amorphous oxide of In and Ga in the atomic ratio 2:1, In atom (bonded to 6 O; to 7 O without the defect; 2.41 Å from the defect) at an O vacancy holding two H (charge +2; as one H on metal and a hydroxyl; the missing O was bonded to 1 In and 2 Ga; nearest metals Ga at 2.0 Å, Ga at 2.1 Å, In at 2.4 Å, In at 3.0 Å and Ga at 3.7 Å) by LAK on r²SCAN geometries (remark: such values missed their lab check, which had only other elements; a learned potential made the glass) → C_Q (e²qQ/h) of ¹¹⁵In -109 MHz
α-Al2O3 in R-3c, Ca on Al's site, charge +1, spin 1, about C1 symmetry, nucleus: Ca with 6 O at 2.08 to 2.29 Å, part of the defect, 4.08 Å from the atom with the most spin by PBEsol on HSE06 geometries → quadrupole coupling constant e²qQ/h of ⁴³Ca 4.21 MHz, net unpaired spin inside the atomic Voronoi polyhedron 0.028 electrons
Σ3 (111)[1-10] symmetric tilt grain-boundary diffusion of the substitutional Ag–vacancy pair, vacancy on Al sites, in CsCl-type IrAl by DFT-r2SCAN (remark: not checked against measurements) → E_m along [1-10] 1.90 eV, E_m along [11-2] 1.90 eV, lowest-direction migration energy relative to bulk -0.90 eV, migration barrier in the easiest direction minus the bulk's, plus the segregation energy 0.21 eV
monoclinic ZrO2 in P21/c, C on O's site next to Sc on Zr's site, charge 0, spin 1/2, on the O site with 3 Zr at a mean 2.09 Å, about C1 symmetry, nucleus: O with 1 C at 1.41 Å, 1 Sc at 2.12 Å and 2 Zr at 2.14 to 2.76 Å, 1.41 Å from the atom with the most spin by PBEsol on HSE06 geometries (remark: this charge is never the stable one) → ¹⁷O Fermi contact term -2.61 MHz, anisotropic ¹⁷O hyperfine coupling constant b (A∥ = a + 2b) -16.0 MHz, nuclear quadrupole coupling constant of ¹⁷O -7.03 MHz, net unpaired spin inside the atomic Voronoi polyhedron 0.102 electrons
AuAl2 in Fm-3m, dissolved K, rich limits set by the pure elements or spontaneous vacancies, ignoring other compounds by optB86b-vdW on r²SCAN geometries (remark: the same calculation in r2SCAN missed its lab check; may not be converged with the cell's size; this route is in doubt) → Au-rich equilibrium activation enthalpy of diffusion via V_Al, with its most stable site as the zero of energy 0.87 eV, equilibrium activation energy for diffusion by the Al vacancy mechanism, relative to its most stable site (Al-rich limit) 1.53 eV
interstitial Si near the interface of HfO2/SiO2 on Si(001), 2.2 Å into the amorphous SiO2 from interface 2, the first interface of SiO2 with HfO2, bonded to 4 O at charge +2, bonded to 2 O at charge 0 by TASK (remark: one site in one model; shallow levels aren't counted; includes a wider rearrangement of the stack; the defect moves or rebonds away from this site; its depth differs with its charge) → preferred charge state for a Fermi level at the Si valence-band edge 2 e, thermodynamically stable charge state for E_F at the Si CBM 0.00 e
gaseous C6F12O, name: perfluoro(2-methyl-3-pentanone) by binary-encounter-Bethe (BEB) theory on G0W0 levels//ωB97X-D3(BJ) (remark: not checked against measurements) → electron energy at which the ionization cross section peaks 118 eV
vacancy-compensated Lu-doped Pca2₁ ZrO2, Lu on 6.25% of cation sites and vacancies on 1.56% of O sites, Zr30Lu2O63 SQS (one configuration), (001) film strained biaxially by -2%, collective polarization reversal, anions crossing the cation planes, Pbcm-mediated by r²SCAN+rVV10 → anion switching displacement relative to the cations (mean) 0.704 Å, effective charge per anion over the polarisation reversal path -1.95 e
aluminum nitride, lithium-sulfur pair (LiAl–SN), minimum-energy configuration at every charge state by DFT-r2SCAN (remark: not checked against measurements) → (0/-) thermodynamic transition level above the valence band edge 0.85 eV, dε(0/-1)/dP, referenced to the VBM -1 meV/GPa, pressure coefficient of the depth of the (0/-1) charge transition level below the conduction band edge 43 meV/GPa
gaseous CFClI2, name: chlorofluorodiiodomethane by G0W0@ωB97X-D3(BJ)//ωB97X-D3(BJ) (remark: not checked against measurements) → ionisation energy of occupied level 12, counted from the highest, degenerate levels grouped 20.7 eV, ionisation energy of occupied level 13, counted from the highest, degenerate levels grouped 22.1 eV, ionisation energy of occupied level 14, counted from the highest, degenerate levels grouped 23.5 eV, ionisation energy of occupied level 15, counted from the highest, degenerate levels grouped 27.3 eV, ionisation energy of occupied level 16, counted from the highest, degenerate levels grouped 39.0 eV
a 5-layer stack of MoSe2 in AbA CaC BcB CaC AbA stacking, sites lettered from the bottom, anions in capitals by DFT (LDA) (remark: not checked against measurements) → average electrostatic potential at the atoms of layer 2 relative to those of layer 1 (layers numbered from the bottom) 81.1 mV, average electrostatic potential at the atoms of layer 3 relative to those of layer 2 (layers numbered from the bottom) 65.4 mV, average electrostatic potential at the atoms of layer 4 relative to those of layer 3 (layers numbered from the bottom) -65.4 mV, average electrostatic potential at the atoms of layer 5 relative to those of layer 4 (layers numbered from the bottom) -81.1 mV
gaseous WF6(thf)⁻, doublet, in loosely held pieces, anion of: hexafluoro(tetrahydrofuran)tungsten by ωB97X-D3(BJ) → minimum internuclear distance r_min(W–F) 1.884 Å, distance between W and O 5.454 Å